Calculations on Zr4PbC2Se [P-6m2, #187] (fixed Zr4SnC2Se cell) with DFT (r2SCAN) yield an average nearest-neighbour interatomic distance of 2.479 Å and a mean Pb-site bond distance (CN = 12) of 3.291 Å.
Calculations on Ag4Si3 [I4mm, #107] (fixed Ag4Al3 cell) with DFT (r2SCAN) yield an average nearest-neighbour interatomic distance of 2.793 Å and a mean Si-site bond distance (CN = 12) of 2.821 Å.
Calculations on CuSnBi [R-3m, #166] (fixed NiSnBi cell) with r²SCAN+D3(BJ) yield an average nearest-neighbour interatomic distance of 2.667 Å and a mean Cu-site bond distance (CN = 7) of 2.720 Å.
With DFT-PBEsol, we obtain for Ti6IrCo [I4/mmm, #139] (applied [110]–[001] shear of +6.75%) an average nearest-neighbour interatomic distance of 2.588 Å, a minimum first-shell coordination distance d_min of Ti of 2.543 Å and a d_max from Ti to its first coordination shell of 3.325 Å.
Calculations on FeNiAs [P-62m, #189] (120° spin configuration) with DFT-PBEsol yield an average nearest-neighbour interatomic distance of 2.313 Å.
With DFT-PBEsol, we obtain for Ti2TaMoRh2 [P4mm, #99] (fixed Ti2TaMoCu2 cell) an average nearest-neighbour interatomic distance of 2.572 Å and a mean radius of the first coordination shell around the rhodium site of 2.778 Å.
With DFT (r2SCAN), we obtain for Mg4CuPdGe2 [P-6m2, #187] (+2% [1-100] uniaxial strain, lateral dimensions fixed) an average nearest-neighbour interatomic distance of 2.694 Å, a minimum first-shell coordination distance d_min of Pd of 2.522 Å and a d_max from Pd to its first coordination shell of 2.536 Å.
With DFT (r2SCAN), we obtain for CaRh3Ge2 [P6/mmm, #191] (-3% [0001] uniaxial strain, lateral dimensions fixed) an average nearest-neighbour interatomic distance of 2.565 Å, a minimum first-shell coordination distance d_min of Ca of 3.253 Å and a d_max from Ca to its first coordination shell of 3.605 Å.
Calculations on Nb4Ag3 [P6/mmm, #191] (fixed Nb4Cu3 cell) with DFT (r2SCAN) yield an average nearest-neighbour interatomic distance of 2.529 Å and a mean Ag-site bond distance (CN = 4) of 2.472 Å.
Calculations on SnPt2S3Se3 [P3m1, #156] (-2.4% equibiaxial strain in (0001), other strain components zero) with HSE06+D3 yield an average nearest-neighbour interatomic distance of 2.471 Å, a minimum first-shell coordination distance d_min of Sn of 2.628 Å and a d_max from Sn to its first coordination shell of 2.632 Å.
Calculations on GaNbF8 [Amm2, #38] (fixed InNbF8 cell) with HSE06+D3 yield an average nearest-neighbour interatomic distance of 1.832 Å and a mean Ga-site bond distance (CN = 6) of 2.059 Å.
With DFT-PBEsol, we obtain for Mg3Co4Ga [P4/mmm, #123] (fixed Mg3Rh4Ga cell) an average nearest-neighbour interatomic distance of 2.619 Å and a mean radius of the first coordination shell around the cobalt site of 2.747 Å.